{"compound": "Sc2TiZnN", "space_group": "P4/mmm, no. 123", "system": "neutral Sc vacancy, 30-atom simulation cell, with respect to the elemental phases", "method": "r2SCAN+rVV10", "formation energy [eV]": 3.42}